DFT results

- ilmenite CdSnO3 (R-3), (11-20) surface, 8.2 Å film: PBE0 electron affinity (EA) 4.80 eV
- ordered Sn$_{0.5}$Ge$_{0.5}$O$_2$ (Pmn2$_1$, #31), neutral V$_{\mathrm{Ge}}$, supercell size: 24 atoms: DFT (LDA) computed largest eigenvalue gap in the neighborhood of the Fermi level 1.290 eV, computed energy gap between occupied and unoccupied states 0.000 eV